Computed values

one Cs atom on free-standing monolayer 1H-WS2 with one S vacancy in the upper face
functional: rev-vdW-DF2 on r2SCAN+rVV10 geometries
remark: the same calculation in r2SCAN+rVV10 missed its lab check
binding energy (at its deepest site, against the free atom, positive if bound): 2.56 eV
energy relative to the free atom (at the transition state for passing through): 10.49 eV
energy relative to an adatom on the pristine sheet (at its deepest site): -1.18 eV
energy relative to an adatom on the pristine sheet (at the transition state for passing through): 11.87 eV

one Na atom on free-standing monolayer h-BN with a six-atom hole (one ring)
functional: HSE06+rVV10 on r2SCAN+rVV10 geometries
remark: the same calculation in r2SCAN+rVV10 missed its lab check
binding energy (at its deepest site, against the free atom, positive if bound): 3.14 eV
energy relative to an adatom on the pristine sheet (at its deepest site): -3.01 eV

Al (space group Fm-3m), Cu on one Al site paired with F displaced from the center of a second, vacant Al site, 108-site supercell, 4.51 Å apart, on lattice sites 4.88 Å apart, sharing 1 host neighbour, F beside 3 Al
functional: PBEsol on rescaled r2SCAN geometries
remark: the same calculation in r2SCAN missed its lab check on indium's pairs in Cu and Ag; takes r2SCAN's k-mesh correction, which is too large for this functional; may include binding to the vacancy beside F; may not be converged with the k-mesh
binding energy (positive if they attract): 0.076 eV

Ni single atom on suspended monolayer h-BN with a single V_B defect
functional: RPBE on r2SCAN+rVV10 geometries
remark: the same calculation in r2SCAN+rVV10 missed its lab check
binding energy (at its deepest site, against the free atom, positive if bound): 7.30 eV
energy relative to the free atom (at the transition state for passing through): -6.42 eV
energy relative to an adatom on the pristine sheet (at its deepest site): -6.87 eV
energy relative to an adatom on the pristine sheet (at the transition state for passing through): -5.99 eV

single Rh atom on freestanding 1H-MoSe2 monolayer with two adjacent Se column vacancies (four Se atoms missing)
functional: RPBE on r2SCAN+rVV10 geometries
remark: the same calculation in r2SCAN+rVV10 missed its lab check
binding energy (at its deepest site, against the free atom, positive if bound): 4.52 eV
energy relative to the free atom (at the transition state for passing through): -4.16 eV
energy relative to an adatom on the pristine sheet (at its deepest site): -2.41 eV
energy relative to an adatom on the pristine sheet (at the transition state for passing through): -2.05 eV

Cu (space group Fm-3m), Ti-Ti pair (Ti on Cu's site), 108-site supercell, 3.56 Å apart, on lattice sites 3.57 Å apart, sharing 4 host neighbours
functional: PBEsol on rescaled r2SCAN geometries
remark: the same calculation in r2SCAN missed its lab check on indium's pairs in Cu and Ag; the interaction reaches far, so further shells and periodic images may matter
binding energy (positive if they attract): 0.049 eV

single Mo atom on freestanding monolayer h-BN with a divacancy
functional: rev-vdW-DF2 on r2SCAN+rVV10 geometries
remark: the same calculation in r2SCAN+rVV10 missed its lab check
binding energy (at its deepest site, against the free atom, positive if bound): 8.00 eV
energy relative to the free atom (at the transition state for passing through): -6.57 eV
energy relative to an adatom on the pristine sheet (at its deepest site): -7.74 eV
energy relative to an adatom on the pristine sheet (at the transition state for passing through): -6.31 eV

individual K atom on a free-standing 1H-WS2 membrane with a single-atom W vacancy
functional: r2SCAN+rVV10
remark: this method missed its lab check
binding energy (at its deepest site, against the free atom, positive if bound): 3.40 eV
energy relative to the free atom (at the transition state for passing through): -0.33 eV
energy relative to bulk K (at its deepest site): -2.48 eV
energy relative to bulk K (at the transition state for passing through): 0.59 eV
energy relative to an adatom on the pristine sheet (at its deepest site): -1.92 eV
energy relative to an adatom on the pristine sheet (at the transition state for passing through): 1.15 eV

single In atom on freestanding GaSe monolayer with one Se vacancy in the top Se layer
functional: RPBE on r2SCAN+rVV10 geometries
remark: the same calculation in r2SCAN+rVV10 missed its lab check
binding energy (at its deepest site, against the free atom, positive if bound): 1.31 eV
energy relative to the free atom (at the transition state for passing through): 1.21 eV
energy relative to an adatom on the pristine sheet (at its deepest site): -0.87 eV
energy relative to an adatom on the pristine sheet (at the transition state for passing through): 1.64 eV

Cu adatom on a free-standing 1H-MoTe2 monolayer containing a single top-layer Te vacancy
functional: r2SCAN+rVV10
remark: this method missed its lab check
binding energy (at its deepest site, against the free atom, positive if bound): 3.74 eV
energy relative to bulk Cu (at its deepest site): 0.39 eV
energy relative to an adatom on the pristine sheet (at its deepest site): -1.99 eV

single Ta adatom on a free-standing pristine 1H-NbS2 monolayer
functional: RPBE on rev-vdW-DF2 geometries
remark: the same calculation in r2SCAN+rVV10 missed its lab check
binding energy (at its deepest site, against the free atom, positive if bound): 6.98 eV
energy relative to the free atom (at the transition state for passing through): -4.98 eV

one Co atom on free-standing monolayer 1H-WSe2 with one W vacancy
functional: rev-vdW-DF2 on r2SCAN+rVV10 geometries
remark: the same calculation in r2SCAN+rVV10 missed its lab check
binding energy (at its deepest site, against the free atom, positive if bound): 7.43 eV
energy relative to an adatom on the pristine sheet (at its deepest site): -5.36 eV

one vanadium atom on an unsupported 1T-phase SnS2 monolayer with one sulfur vacancy on the upper side
functional: RPBE on r2SCAN+rVV10 geometries
remark: the same calculation in r2SCAN+rVV10 missed its lab check
binding energy (at its deepest site, against the free atom, positive if bound): 6.12 eV
energy relative to the free atom (at the transition state for passing through): -3.34 eV
energy relative to an adatom on the pristine sheet (at its deepest site): -1.79 eV
energy relative to an adatom on the pristine sheet (at the transition state for passing through): 0.98 eV

one Ir atom on free-standing pristine monolayer 1H-MoS2, at 4% biaxial tension
functional: r2SCAN+rVV10
remark: this method missed its lab check
binding energy (at its deepest site, against the free atom, positive if bound): 3.89 eV
energy relative to the free atom (at the transition state for passing through): -2.54 eV
energy relative to bulk Ir (at its deepest site): 3.69 eV
energy relative to bulk Ir (at the transition state for passing through): 5.04 eV

one Bi atom on free-standing graphene with a divacancy whose 4 rim atoms are alternately substituted by N and O
functional: RPBE on r2SCAN+rVV10 geometries
remark: the same calculation in r2SCAN+rVV10 missed its lab check; may not be converged
binding energy (at its deepest site, against the free atom, positive if bound): -0.28 eV
energy relative to an adatom on the pristine sheet (at its deepest site): 0.16 eV

single Ru atom on unsupported pristine trigonal-prismatic (1H) monolayer WSe2 at 2% equibiaxial tensile strain
functional: RPBE on r2SCAN+rVV10 geometries
remark: the same calculation in r2SCAN+rVV10 missed its lab check
binding energy (at its deepest site, against the free atom, positive if bound): 1.79 eV
energy relative to the free atom (at the transition state for passing through): -0.76 eV

one Au atom on free-standing monolayer 1H-MoTe2 with O in place of one Te of the upper face
functional: r2SCAN+rVV10
remark: this method missed its lab check; a site away from the opening is lower
binding energy (at its deepest site, against the free atom, positive if bound): 1.39 eV
energy relative to bulk Au (at its deepest site): 2.43 eV
energy relative to an adatom on the pristine sheet (at its deepest site): 0.01 eV

single Ni atom on unsupported pristine trigonal-prismatic (1H) monolayer MoS2 at 6% equibiaxial tensile strain
functional: rev-vdW-DF2 on r2SCAN+rVV10 geometries
remark: the same calculation in r2SCAN+rVV10 missed its lab check
binding energy (at its deepest site, against the free atom, positive if bound): 3.68 eV
energy relative to the free atom (at the transition state for passing through): -2.21 eV

one Mn adatom on free-standing monolayer 1T-PtSe2 with one Pt vacancy
functional: RPBE on r2SCAN+rVV10 geometries
remark: the same calculation in r2SCAN+rVV10 missed its lab check; may not be converged; the atom pulls one of the sheet's from its place; a much deeper state that heals the lattice may be missing
binding energy (at its deepest site, against the free atom, positive if bound): 6.44 eV
energy relative to an adatom on the pristine sheet (at its deepest site): -5.02 eV

one iron atom on an unsupported 1T-phase PtSe2 monolayer with one selenium vacancy on the upper side
functional: HSE06+rVV10 on r2SCAN+rVV10 geometries
remark: the same calculation in r2SCAN+rVV10 missed its lab check
binding energy (at its deepest site, against the free atom, positive if bound): 3.98 eV
energy relative to an adatom on the pristine sheet (at its deepest site): -2.49 eV

one copper atom on an unsupported 1T-phase TiS2 monolayer with one sulfur vacancy on the upper side
functional: RPBE on r2SCAN+rVV10 geometries
remark: the same calculation in r2SCAN+rVV10 missed its lab check
binding energy (at its deepest site, against the free atom, positive if bound): 2.35 eV
energy relative to the free atom (at the transition state for passing through): -0.96 eV
energy relative to an adatom on the pristine sheet (at its deepest site): 0.20 eV
energy relative to an adatom on the pristine sheet (at the transition state for passing through): 1.59 eV

one copper atom on an unsupported 1T-phase PtSe2 monolayer with one selenium vacancy on the upper side
functional: HSE06+rVV10 on r2SCAN+rVV10 geometries
remark: the same calculation in r2SCAN+rVV10 missed its lab check
binding energy (at its deepest site, against the free atom, positive if bound): 3.33 eV
energy relative to an adatom on the pristine sheet (at its deepest site): -1.62 eV

one Y atom on free-standing pristine monolayer GaS
functional: r2SCAN+rVV10
remark: this method missed its lab check; a lower state that displaces an atom of the sheet isn't counted
binding energy (at its deepest site, against the free atom, positive if bound): 2.76 eV
energy relative to bulk Y (at its deepest site): 1.57 eV

single Al adatom on a free-standing pristine 1H-MoTe2 monolayer
functional: RPBE on r2SCAN+rVV10 geometries
remark: the same calculation in r2SCAN+rVV10 missed its lab check
binding energy (at its deepest site, against the free atom, positive if bound): 1.15 eV
energy relative to the free atom (at the transition state for passing through): 0.60 eV